Calculated properties

ScCuGe (P63mc) by DFT (r2SCAN) → plasma frequency ωp 1.80 eV, root-mean-square Fermi velocity 4.07 ×10⁵ m/s, product of resistivity and mean free path 70.4 ×10⁻¹⁶ Ω m², lowest plasma frequency ωp 1.22 eV, Drude plasma energy (maximum over directions) 2.03 eV, resistivity–mean free path product along the best axis 57.3 ×10⁻¹⁶ Ω m²
Y₂Pt₆Ge (C2/m, no. 12) by DFT (r2SCAN) → plasma frequency ωp 3.63 eV, root-mean-square Fermi velocity 5.09 ×10⁵ m/s, product of resistivity and mean free path 20.1 ×10⁻¹⁶ Ω m², lowest plasma frequency ωp 3.32 eV, Drude plasma energy (maximum over directions) 3.98 eV, resistivity–mean free path product along the best axis 16.5 ×10⁻¹⁶ Ω m²
Sc₂AuGa₂ (P4/mbm, no. 127) by DFT (r2SCAN) → plasma frequency ωp 3.21 eV, root-mean-square Fermi velocity 3.83 ×10⁵ m/s, product of resistivity and mean free path 19.2 ×10⁻¹⁶ Ω m², lowest plasma frequency ωp 2.93 eV, Drude plasma energy (maximum over directions) 3.70 eV, resistivity–mean free path product along the best axis 14.0 ×10⁻¹⁶ Ω m²
YbAuIn (P6̄2m, no. 189) by DFT (r2SCAN) → plasma frequency ωp 3.49 eV, root-mean-square Fermi velocity 3.31 ×10⁵ m/s, product of resistivity and mean free path 15.2 ×10⁻¹⁶ Ω m², lowest plasma frequency ωp 3.02 eV, Drude plasma energy (maximum over directions) 4.28 eV, resistivity–mean free path product along the best axis 10.8 ×10⁻¹⁶ Ω m²
Ca2CuIn3 (Pmm2) by DFT (r2SCAN) → plasma frequency ωp 4.93 eV, root-mean-square Fermi velocity 8.38 ×10⁵ m/s, product of resistivity and mean free path 18.0 ×10⁻¹⁶ Ω m², lowest plasma frequency ωp 3.23 eV, Drude plasma energy (maximum over directions) 7.12 eV, resistivity–mean free path product along the best axis 9.69 ×10⁻¹⁶ Ω m²
La3Pt3Si7 (Amm2) by DFT (r2SCAN) → plasma frequency ωp 3.01 eV, root-mean-square Fermi velocity 4.18 ×10⁵ m/s, product of resistivity and mean free path 25.2 ×10⁻¹⁶ Ω m², lowest plasma frequency ωp 1.75 eV, Drude plasma energy (maximum over directions) 3.48 eV, resistivity–mean free path product along the best axis 19.3 ×10⁻¹⁶ Ω m²
Hf₄C₂As (Cmcm, no. 63) by DFT (r2SCAN) → plasma frequency ωp 3.03 eV, root-mean-square Fermi velocity 4.63 ×10⁵ m/s, product of resistivity and mean free path 26.1 ×10⁻¹⁶ Ω m², lowest plasma frequency ωp 2.23 eV, Drude plasma energy (maximum over directions) 3.70 eV, resistivity–mean free path product along the best axis 18.1 ×10⁻¹⁶ Ω m²
Nb₁₄IrGa (Cmmm, no. 65) by DFT (r2SCAN) → plasma frequency ωp 4.66 eV, root-mean-square Fermi velocity 4.20 ×10⁵ m/s, product of resistivity and mean free path 10.2 ×10⁻¹⁶ Ω m², lowest plasma frequency ωp 3.91 eV, Drude plasma energy (maximum over directions) 5.69 eV, resistivity–mean free path product along the best axis 7.01 ×10⁻¹⁶ Ω m²